Formula & Space group & Case & measured & Method & Remark & Result \\
\hline
La2PbSnO6 & R-3 & - & - & MACE-MPA-0 (machine-learned potential) & without LO-TO splitting & highest zone-center phonon 548 cm-1 \\
Ag2Ga2SSe3 & P3m1 & using the In2Ga2SSe3 cell parameters & - & PBE+D3(BJ) & - & density of states within about 0.2 eV of the Fermi level 0.434 states/eV per atom \\
FeCoNi & I4mm & +2% (100) biaxial strain & - & SevenNet-0 (machine-learned potential) & - & volume 11.2 Å³/atom \\
Ge5Si & P3m1 & +2.25% biaxial strain in the (11-20) plane & - & DFT-PBE & - & lowest optical phonon at the zone centre (negative if imaginary) 57.51 cm⁻¹ \\
NiS & P42/mmc & - & - & DFT-PBE & - & lowest optical phonon at the zone centre (negative if imaginary) 146.4 cm⁻¹ \\
Sc2C & P-3m1 & - & - & DFT-PBE & - & volume 18.0 Å³/atom \\
MgHgS2 & R3m & - & - & vdW-DF-cx & - & lowest optical phonon at the zone centre (negative if imaginary) 46.22 cm⁻¹ \\
CdCoO2 & Pmc21 & moments aligned ferromagnetically & - & DFT-PBEsol & - & lattice constant a 3.355 Å; lattice constant c 5.575 Å; density 6.253 g/cm³; mean distance to the nearest neighbour 1.990 Å \\
AuScZn2 & Fm-3m & - & - & PET-MAD-S 1.6 (machine-learned potential) & - & volume 16.1 Å³/atom \\
zinc-blende GaAs & - & -1.5% (001) biaxial strain & unstrained GaAs (F-43m): density 5.34 g/cm³ (single crystal) & DFT-PBEsol & - & density 5.387 g/cm³; mean distance to the nearest neighbour 2.438 Å; shortest distance from As to its first shell of neighbours 2.438 Å; longest distance from As to its first shell of neighbours 2.438 Å; strain normal to the (001) plane 1.342 % \\
ZrTaSi2 & Pmm2 & - & - & DFT-PBE & - & density 8.039 g/cm³; mean distance to the nearest neighbour 2.670 Å; lattice constant a 3.745 Å; lattice constant b 3.804 Å; lattice constant c 4.761 Å; mean distance from the Zr site to its 12 nearest neighbours 2.915 Å \\
WNbC & P3m1 & using the TaNbC cell parameters & - & DFT-PBEsol & - & mean distance to the nearest neighbour 2.154 Å; mean distance from the W site to its 3 nearest neighbours 2.134 Å \\
InGa4AlAs6 & P3m1 & - & - & SevenNet-l3i5 (machine-learned potential) & without LO-TO splitting & highest zone-center phonon 324 cm-1 \\
W3MoSe4Te4 & Cm & +1.6% biaxial strain in the (100) plane & - & PBE+D3(BJ) & - & energy relative to the unstrained cell 6.042 meV/atom; mean in-plane stress, positive in tension 2.848 GPa \\
Nb4C3Hf & P63/mmc & +1.5% (0001) biaxial strain & - & RPBE & - & density of states within about 0.4 eV of the Fermi level 0.583 states/eV per atom \\
In3ScO6 & R3 & - & - & SevenNet-l3i5+D3(BJ) (machine-learned potential) & - & bulk modulus 163 GPa \\
MgPb2S2Se & Immm & - & - & revPBE & - & calculated smallest direct gap 1.426 eV \\
Tl2ClBr & P4mm & - & - & PET-MAD-S 1.6 (machine-learned potential) & without LO-TO splitting & highest zone-center phonon 156 cm-1 \\
ZnSn3O4 & I4mm & +2% [001] uniaxial strain, lateral dimensions fixed & - & r2SCAN+D3(BJ) & - & hole mass (harmonic mean over directions) 1.008 m_e; energy relative to the unstrained cell 0.714 meV/atom; uniaxial stress, positive in tension 0.654 GPa \\
IrCo3Si8 & R-3m & under 7.5 GPa pressure & - & DFT-PBE & - & density of states within about 0.4 eV of the Fermi level 0.323 states/eV per atom \\
Au2AgSn & P-6m2 & - & - & DFT-r2SCAN & - & density of states within about 0.2 eV of the Fermi level 0.488 states/eV per atom; mean Fermi velocity 7.991 10⁵ m/s \\
rock-salt ScN & Fm-3m & - & - & DFT-PBE & - & shear modulus (Hill average) 156.9 GPa; Young's modulus (Hill average) 372.1 GPa; elastic constant C11 385.8 GPa; elastic constant C12 102.8 GPa; elastic constant C44 168.2 GPa; Poisson's ratio (Hill average) 0.185 \\
Ca2Ge & P63/mmc & - & - & DFT-PBEsol & - & lattice constant a 5.063 Å; lattice constant c 6.918 Å; density 3.304 g/cm³; mean distance to the nearest neighbour 3.081 Å \\
MnVO4 & Cmmm & - & - & DFT-r2SCAN & - & magnetic moment 0.67 μB/atom \\
Nb6Zn7 & R-3m & -1.5% (0001) biaxial strain & - & DFT (LDA) & - & lattice constant a 4.897 Å; lattice constant c 27.15 Å; density 8.968 g/cm³; mean distance to the nearest neighbour 2.549 Å; shortest distance from Zn to its first shell of neighbours 2.414 Å; longest distance from Zn to its first shell of neighbours 2.905 Å \\
Na3Cl2Br & P-6m2 & - & - & MACE-MPA-0 (machine-learned potential) & - & volume 25.1 Å³/atom \\
AuCuSn2 & P-3m1 & - & - & DFT-PBE & - & density of states within about 0.2 eV of the Fermi level 0.321 states/eV per atom \\
NbTi2MoC4 & Cmm2 & - & - & DFT-PBE & - & volume 10.9 Å³/atom \\
Mn2PtNi5 & Cmmm & uniaxial [100] strain of +2% & - & DFT-PBEsol & - & calculated band gap 0.00 eV \\
Hg6PAs3 & R-3m & - & - & DFT (LDA) & - & density of states at the Fermi level 0.501 states/eV per atom \\
CaVAsBr & Pmm2 & - & - & DFT-PBEsol & - & density 4.245 g/cm³; mean distance to the nearest neighbour 2.585 Å; lattice constant a 4.562 Å; lattice constant b 5.082 Å; lattice constant c 4.149 Å; mean distance from the V site to its 6 nearest neighbours 2.965 Å \\
Ta2WMoSe8 & Pmm2 & +1.2% (010) biaxial strain & - & DFT (LDA) & doubtful & density of states within about 0.4 eV of the Fermi level 0.467 states/eV per atom \\